Simulation summary

- amorphous HfO2 film surface with an areal OH density of 6.7/nm², reaction [C6H6N]* + HfCp(OMe)3 → OMe* + [C6H6N]Hf(C5H5)(OMe)2 (HfCp(OMe)3 = (cyclopentadienyl)trimethoxohafnium) at a full inhibitor layer of aniline (bound by aniline + OH* → C6H6N* + H2O; 4.2 per nm²), less one molecule per cell,, 1.19 nm² supercell: rev-vdW-DF2//r2SCAN+rVV10 (remark: not checked against measurements; from a constrained structure, not a true saddle; one patch of a glass that a learned potential made; the products lie above the transition state) ΔE‡ relative to the separated reactants 0.12 eV